{"compound": "VMoRu", "space_group": "P4/nmm", "system": "(101) surface, 11.5 Å film", "method": "SOGGA", "calculated band gap [eV]": 0.00}
{"compound": "Cu₂AgRu", "system": "film, in (112̄0) orientation,, ~8 Å thick", "method": "hybrid DFT (HSE06)", "density of states within about 0.2 eV of the Fermi level [states/eV per atom]": 0.340, "spin polarisation near the Fermi level [%]": -16.48}
{"compound": "Sc2ZnGa", "space_group": "P4/mmm", "system": "Li substituting for Ga, 1 in 8", "method": "hybrid DFT (HSE06)", "substitution energy [eV]": 1.30}
{"compound": "Ir₁₀Ta₅Hf", "space_group": "P2/m, No. 10", "method": "hybrid DFT (HSE06)", "density of states within about 0.4 eV of the Fermi level [states/eV per atom]": 0.417}
{"compound": "ZrSnTe4", "space_group": "Cmc21", "method": "MS-B86bl", "calculated smallest direct gap [eV]": 0.285}
{"compound": "SnNi₆Se₂", "space_group": "I4mm, No. 107", "system": "(1 0 0) facet, 5.5 Å thick", "method": "SevenNet-0 (machine-learned potential)", "surface energy [J/m²]": 0.88}
{"compound": "BaBi4O6Cl2", "space_group": "I4/mmm", "system": "S substituting for Cl, 1 in 4", "method": "DFT (r2SCAN)", "remark": "doubtful: it includes the strain energy of another functional's geometry", "substitution energy [eV]": 1.77}
{"compound": "AlNiPtCo", "space_group": "R3m, No. 160", "system": "(112̄0) facet, 6.7 Å thick", "method": "DFT (r2SCAN)", "net magnetic moment [μB per atom]": 0.64}
{"compound": "In₂Hf₆N", "space_group": "P3̄m1, No. 164", "method": "DFT-PBEsol", "remark": "without LO-TO splitting", "highest zone-center phonon frequency [cm⁻¹]": 493}
{"compound": "Ca4Al3GaAs4O4", "space_group": "Cm", "method": "HISS", "hole mass (harmonic mean over directions) [m_e]": 0.292}
{"compound": "Co₂RhSc₃", "space_group": "P4/mmm, No. 123", "system": "(1 0 1) facet, 8.9 Å thick", "method": "hybrid DFT (HSE06)", "remark": "doubtful", "density of states within about 0.2 eV of the Fermi level [states/eV per atom]": 0.292, "spin polarisation near the Fermi level [%]": 25.10}
{"compound": "YMg₂Sr", "space_group": "P4/mmm, No. 123", "method": "MACE-MPA-0 (machine-learned potential)", "elastic constant C44 [GPa]": 24.56, "Poisson's ratio (Hill average)": 0.250}
{"compound": "C2N2H5Cl", "space_group": "Cmc21", "system": "sheet, 2 layers", "method": "HISS", "remark": "doubtful", "ionization potential [eV]": 8.90}
{"compound": "Fe7Ir", "space_group": "I4/mmm", "system": "neutral Fe vacancy (site 1 of 3), 32-atom cell", "method": "DFT-PBEsol", "density of states within about 0.4 eV of the Fermi level [states/eV per atom]": 0.972, "spin polarisation near the Fermi level [%]": 13.12, "net spin moment of the cell [μB]": 66.55, "largest spin moment on one atom [μB]": 2.499}
{"compound": "PtTeCl₂", "space_group": "P1̄, No. 2", "system": "ultrathin sheet, 4-layer", "method": "DFT (r2SCAN)", "electron affinity [eV]": 5.62}
{"compound": "Cu₂CaAs₂", "space_group": "P3̄m1, No. 164", "method": "hybrid DFT (HSE06)", "calculated band gap [eV]": 0.00}
{"compound": "CoAu8", "space_group": "I4/mmm", "system": "(100) surface, 17.4 Å film", "method": "DFT-PBEsol", "remark": "not the ground state", "largest spin moment on one atom [μB]": 1.891}
{"compound": "ZrKTe₂", "system": "film, in (112̄0) orientation,, ≈8-Å-thick layer, indices in the ordered crystal's lattice basis", "method": "HSEsol", "calculated band gap [eV]": 0.00}
{"compound": "Cd₂MgTe₃", "space_group": "Cc, No. 9", "system": "(0 1 0) facet, 6.9 Å thick", "method": "DFT-PBEsol", "ionization potential [eV]": 5.35}
{"compound": "C54 Al₂Ru", "system": "(0 0 1) facet, 11.0 Å thick", "method": "DFT-PBEsol", "surface energy [J/m²]": 2.12}
{"compound": "Al₂NP", "space_group": "Pmc2₁, No. 26", "method": "HLE17", "hole mass (harmonic mean over directions) [m_e]": 0.552}
{"compound": "InRhFeHf", "space_group": "F4̄3m, No. 216", "system": "Al_In, site fraction 1/8", "method": "DFT-PBEsol", "remark": "doubtful: the average over energy may be far from the value at the Fermi level itself, and can even change the other way", "density of states within about 0.4 eV of the Fermi level [states/eV per atom]": 0.425}
{"compound": "AlGa₂InP₂As₂", "space_group": "Fmm2, No. 42", "method": "DFT-PBEsol", "transverse speed of sound in a polycrystal [km/s]": 3.005, "elastic Debye temperature [K]": 351.5}
{"compound": "Ca₅SrO₆", "space_group": "C2/m, No. 12", "method": "DFT (r2SCAN)", "volume [Å³ per atom]": 14.5}